Simulation summary

With r2SCAN+rVV10, we obtain for tetragonal GaNaSb$_2$ in #136 a formation energy of -0.24 eV/atom.